First-principles data

orthorhombic VCr3Fe10 in Amm2 by GGA-PBEsol → mean distance from V to its 8 nearest neighbours 2.434 Å